Computed values

MACE-MPA-0 (machine-learned potential) run on La₂CrAl₃ in P6₃/mmc, #194 (remark: without LO-TO splitting) finished: highest zone-center phonon frequency = 255 cm-1
HSE06 run on Mo3Ru in Pm-3n, neutral Ru vacancy, 32-atom cell finished: density of states within about 0.4 eV of the Fermi level = 0.836 states/eV per atom
HSE06 run on IrZnGa in P6̄2m, #189, (101̄0) facet, t_film = 20.5 Å finished: work function = 4.57 eV
HSEsol run on Sc₆Ru₅Sn in Immm, #71, (0 0 1) facet, t_film = 20.3 Å (remark: doubtful: it includes the strain energy of another functional's geometry) finished: surface energy = 2.53 J/m2
LDA run on In₃Al₃P₂Sb₄ in P1, #1, point defect V_P⁰ (next to 3 Al and 1 In), 24-atom cell, chemical potentials of the pure elements (remark: doubtful: it includes the strain energy of another functional's geometry) finished: formation energy = 2.94 eV
PBEsol run on BaCuCrTe₃ in P2₁/m, #11 finished: lowest optical phonon at the zone centre (negative if imaginary) = 31.72 cm⁻¹
LDA run on BaPd₃Ga₄ in P4/mmm, #123 finished: density of states within about 0.4 eV of the Fermi level = 0.458 states/eV per atom
PBEsol run on MgIr₂O₆ in P4₂/mnm, #136, (0 0 1) facet, t_film = 4.6 Å finished: work function = 5.26 eV
mBEEF run on La₂SeSTe₄ in Pm, #6 finished: density of states within about 0.4 eV of the Fermi level = 0.182 states/eV per atom
HSE06 run on Pd₅Cu₃ in Cmmm, #65 finished: density of states within about 0.4 eV of the Fermi level = 0.504 states/eV per atom
PBEsol run on Sc₄RuZnGa₂ in R3̄m, #166, (101̄0) facet, t_film = 4.0 Å finished: surface energy = 1.64 J/m2
OFR2 run on ZrRhPdAl in I4̄m2, #119, point defect Pd_Rh⁰, 32-atom cell, chemical potentials of the pure elements (remark: doubtful: it includes the strain energy of another functional's geometry) finished: formation energy = 0.42 eV
r²SCAN run on PtCuAl in P3̄m1, #164, point defect Ni_Pt, 1 out of 12 finished: substitution energy = 0.97 eV
LDA run on Mg2Sc2Co in I4/mmm, (110) surface, 8.8 Å film (remark: doubtful: it includes the strain energy of another functional's geometry) finished: surface energy = 1.21 J/m2
PBEsol run on CaPt₂AlGe in P4/nmm, #129, (1 0 0) facet, t_film = 8.2 Å finished: surface energy = 1.20 J/m2
r²SCAN run on Y3NiZn2Al3 in P-62m, (10-10) surface, 6.0 Å film finished: density of states within about 0.2 eV of the Fermi level = 0.859 states/eV per atom
r²SCAN run on LaAg₂Al₂ in P4/nmm, #129 finished: density of states within about 0.2 eV of the Fermi level = 0.586 states/eV per atom
HSE06 run on In₃Al₅P₈ in R3m, #160, point defect V_P⁰ (site 6 of 8), 48-atom simulation cell (remark: doubtful: a hybrid seldom loses a moment, so this one has probably kept a false state from its start) finished: theoretical widest gap near the Fermi level = 1.043 eV, theoretical gap between filled and empty levels = 0.000 eV, net spin moment of the cell = 0.000 μB, largest spin moment on one atom = 0.000 μB
PBEsol run on FeNi₃P₂ in C2/c, #15 finished: density of states within about 0.4 eV of the Fermi level = 0.473 states/eV per atom
BLYP run on L12 TaRh₃, tantalum-site vanadium, 1 out of 8 (remark: doubtful: it includes the strain energy of another functional's geometry) finished: substitution energy = 0.93 eV
PBEsol run on MnFeAu₄Ag₁₂ in P1̄, #2 finished: bulk modulus = 132 GPa
LDA run on Na₂SnI₂Cl₂ in Cmmm, #65 (remark: doubtful) finished: mean electron effective mass = 0.38 m_e
PET-OMat-S (machine-learned potential) run on HfCrCo in Amm2, neutral Hf vacancy (next to 5 Co, 7 Cr and 4 Hf), 36-atom cell, from the pure elements finished: formation energy = 3.42 eV
r²SCAN run on In2Al2N3P in P3m1, (11-20) surface, 8.5 Å film finished: mean distance to the nearest neighbour = 2.009 Å, distance between the film's outermost nuclei = 8.802 Å, shortest distance between two atoms = 1.767 Å